Calculated properties

* tetragonal SrTiO<sub>3</sub>(001) with SrO termination, initially bare, after exchange of 7.4 O/nm², each for 2 Cl, lateral cell area of 1.21 nm²: rev-vdW-DF2//r2SCAN+rVV10 (remark: a rebuilt layer, which a real surface needn't reach) vacuum level offset between the modified and unmodified surfaces (modified minus unmodified), referenced to the bulk-like region of the slab 4.06 eV